Calculated properties

Within DFT (r2SCAN), a free-standing 0.74 nm thick (111) film of NiAl (space group Pm-3m) (9 atomic layers, both faces Al-terminated, with 7.1 N atoms/nm² adsorbed in an ordered layer on the top face, 300 K, current along [10-1], by projection on atomic spheres) is found to have a share of the ballistic conductance (on the adsorbed N) of 4.6 %, a share of the ballistic conductance (layer 1 from the top, Al) of 1.8 %, a share of the ballistic conductance (layer 2 from the top, Ni) of 17.2 %, a share of the ballistic conductance (layer 3 from the top, Al) of 1.4 %, a share of the ballistic conductance (layer 4 from the top, Ni) of 21.4 % and a share of the ballistic conductance (layer 5 from the top, Al) of 2.0 %.